Calculated properties

Crystal & System & Functional & Remark & Apparent activation energy relative to the separated reactants [eV] \\
\hline
a-HfO$_2$ (6.7 OH/nm²) & reaction [C6H6N]* + Hf(OiPr)4 → OiPr* + [C6H6N]Hf(OiPr)3 (Hf(OiPr)4 = tetraisopropoxohafnium) at a full inhibitor layer of aniline (bound by aniline + OH* → C6H6N* + H2O; 4.2 per nm²), 1.19 nm² of surface per supercell & ωB97M-V//r²SCAN+rVV10 & not checked against measurements; from a constrained structure, not a true saddle; one patch of a glass that a learned potential made & 0.11 \\
bare W(110) surface & reaction Ru(acac)3 → C15H20O6Ru* + H* (by C-H scission; Ru(acac)3 = tris(acetylacetonato)ruthenium), 1.48 nm² of surface per supercell & rev-vdW-DF2//r²SCAN+rVV10 & r2SCAN+rVV10 missed its lab check on barriers; a lower path may exist; crowded by its periodic images & -5.08 \\
bare Ru(0001) surface & reaction TiBr4 → TiBr4* (between the inhibitors) at a full inhibitor layer of (dimethylamino)trimethylsilane (bound by SiMe3(NMe2) → SiC5H14N* + ½ H2; 1.9 per nm²), 1.57 nm² of surface per supercell & rev-vdW-DF2//r²SCAN+rVV10 & not checked against measurements; the inhibitors move aside, over an unknown barrier; the top may be a constrained point on the way into the layer & -0.54 \\